{"compound": "Li4NiFeO6", "space_group": "C2", "method": "r²SCAN+U", "electron effective mass [m0]": 2.90}